First-principles data

According to DFT-r2SCAN, Ti5Ru4Zn [P4/mmm] has a L* value of 81, a color coordinate a* of 1, a b* (CIELAB color) of -1 and a CIELAB chroma C* of 1.
At the DFT-r2SCAN level, ordered Ta2In0.5Al0.5C [P-6m2] shows a L* value of 71, a color coordinate a* of 4, a b* (CIELAB color) of -2 and a CIELAB chroma C* of 4.
According to DFT-r2SCAN, Y2HfAs3 [I4/mmm] has a L* value of 65, a color coordinate a* of 0.00, a b* (CIELAB color) of -4 and a CIELAB chroma C* of 4.
According to DFT-r2SCAN, LaPtIn6 [P4/mmm] has a L* value of 83, a color coordinate a* of 0.00, a b* (CIELAB color) of -2 and a CIELAB chroma C* of 2.